Simulation summary

| compound | space group | system | theory | remark | result |
|---|---|---|---|---|---|
| Ta | Im-3m, no. 229 | migration of the silicon interstitial | optB86b-vdW on r²SCAN geometries | not checked against measurements | solution energy at the highest saddle point, relative to bulk Si 2.99 eV |
| WSi2 | I4/mmm, no. 139 | migration of the tin interstitial | RPBE on r²SCAN geometries | not checked against measurements; may not be converged with the cell's size; a lower, disordered structure isn't counted | solution energy at the highest saddle point, relative to bulk Sn 10.62 eV |
| Hf | P63/mmc | Co migration by the interstitial mechanism | optB86b-vdW on r²SCAN geometries | not checked against measurements; a lower path may be missing | solution energy at the highest saddle point, relative to bulk Co 1.40 eV |
| MoSi2 | I4/mmm, no. 139 | migration of the tin interstitial | r2SCAN | not checked against measurements; may not be converged with the cell's size; a lower, disordered structure isn't counted | solution energy at the highest saddle point, relative to bulk Sn 9.87 eV |
| ZrB2 | P6/mmm, no. 191 | migration of the copper interstitial | RPBE on r²SCAN geometries | not checked against measurements; may not be converged with the cell's size | solution energy at the highest saddle point, relative to bulk Cu 9.08 eV |
| TiB2 | P6/mmm, no. 191 | migration of the aluminum interstitial | PBEsol on r²SCAN geometries | not checked against measurements; may not be converged with the cell's size | solution energy at the highest saddle point, relative to bulk Al 11.73 eV |
| Zr | P63/mmc, no. 194 | migration of the nickel interstitial | PBEsol on r²SCAN geometries | not checked against measurements | solution energy at the highest saddle point, relative to bulk Ni 0.93 eV |
| Ti | P63/mmc | Si migration by the interstitial mechanism | RPBE on r²SCAN geometries | not checked against measurements | solution energy at the highest saddle point, relative to bulk Si 1.14 eV |
| W | Pm-3n, no. 223 | migration of the cobalt interstitial | optB86b-vdW on r²SCAN geometries | not checked against measurements | solution energy at the highest saddle point, relative to bulk Co 5.00 eV |
| Nb | Im-3m, no. 229 | migration of the cobalt interstitial | optB86b-vdW on r²SCAN geometries | not checked against measurements | solution energy at the highest saddle point, relative to bulk Co 2.07 eV |